DFT results

## AcAsS (P2$_{1}$/m, #11)
r2SCAN+rVV10 results
bulk modulus: 74 GPa

## AlMg$_{12}$B$_{17}$O$_{39}$ (I-4, #82)
r²SCAN results
bulk modulus: 171 GPa

## alpha-Ta5Si3 (I4/mcm)
r²SCAN results
bulk modulus: 225 GPa

## Zr$_{5}$Y$_{2}$O$_{13}$ (P-1, #2)
r²SCAN results
bulk modulus: 206 GPa

## Bi$_{2}$MnTeO$_{14}$Se$_{2}$ (P-31c, #163)
r2SCAN+rVV10 results
bulk modulus: 59 GPa

## ReMo$_{2}$AsTe$_{3}$ (P-1, #2)
r²SCAN results
bulk modulus: 36 GPa

## CoKO$_{2}$ (P6$_{3}$/mmc, #194)
r²SCAN results
bulk modulus: 147 GPa

## LiCaZnSiC6 (P-3m1)
r²SCAN results
bulk modulus: 103 GPa

## FeNiSi (Pnma)
r²SCAN results
bulk modulus: 183 GPa

## PdZn$_{23}$O$_{24}$ (C2/m, #12)
r²SCAN results
bulk modulus: 182 GPa

## Ba2Sc8Ir5Pd3 (I4/mmm)
PBEsol results
bulk modulus: 55 GPa

## ScGeTe (P4/nmm)
r2SCAN+rVV10 results
bulk modulus: 71 GPa

## Zn2Ge3O8 (P-3)
r²SCAN results
bulk modulus: 205 GPa

## Os$_{4}$Ti$_{3}$Ge (Im-3m, #229)
PBEsol results
bulk modulus: 273 GPa

## Hf$_{4}$BaN$_{6}$ (Cmmm, #65)
r²SCAN results
bulk modulus: 165 GPa

## Os$_{2}$ThP$_{2}$ (I4/mmm, #139)
r2SCAN+rVV10 results
bulk modulus: 164 GPa

## La$_{3}$NTe (Pnma, #62)
r2SCAN+rVV10 results
bulk modulus: 67 GPa

## TaAlBe$_{8}$Pb$_{2}$O$_{14}$ (Pmc2$_{1}$, #26)
r²SCAN results
bulk modulus: 205 GPa

## Ti$_{2}$AsTe (P-6m2, #187)
r²SCAN results
bulk modulus: 85 GPa

## Ba$_{5}$Ge$_{3}$ (P4/ncc, #130)
r²SCAN results
bulk modulus: 25 GPa

## ordered Hf$_{0.5}$Ti$_{1.5}$N (Amm2, #38)
r²SCAN results
bulk modulus: 210 GPa

## Li2Ni5O6 (P-3m1)
r2SCAN+U+rVV10 results
bulk modulus: 146 GPa

## jeppeite (K2Ti6O13) (C2/m)
r²SCAN results
bulk modulus: 128 GPa

## ordered Ge$_{2.5}$Si$_{0.5}$As$_{2}$ (C2/m, #12)
r²SCAN results
bulk modulus: 25 GPa

## Ta2CdC (R-3m)
PBEsol results
bulk modulus: 166 GPa

## In$_{2}$Pt$_{2}$NiZr$_{3}$Te (Imm2, #44)
PBEsol results
bulk modulus: 133 GPa

## Pd6Au3In (R-3m)
r²SCAN results
bulk modulus: 167 GPa

## TcMnO$_{5}$ (I-4, #82)
r²SCAN results
bulk modulus: 28 GPa

## CoFeHf (Imma, #74)
r²SCAN results
bulk modulus: 167 GPa

## Bi$_{4}$Pt$_{3}$ (P-3m1, #164)
r2SCAN+D4 results
bulk modulus: 78 GPa

## Pd$_{3}$Ni$_{2}$Te$_{5}$Se$_{5}$ (Cm, #8)
r2SCAN+rVV10 results
bulk modulus: 64 GPa

## CuLa$_{4}$Li$_{3}$O$_{4}$Te$_{4}$ (P-42m, #111)
r²SCAN results
bulk modulus: 60 GPa